Calculated properties

Q: What does r2SCAN give for the N-doped Σ13 (320)[001] symmetric tilt GB in fcc Cu (interstitial site, solute coverage 4.34 atoms/nm²)?
A: The smallest distance between an nitrogen atom and any copper atom is 1.81 Å, the Bader partial charge on the N solute is -1.25 e and the Δδn (normal expansion, relative to clean GB) is 0.15 Å.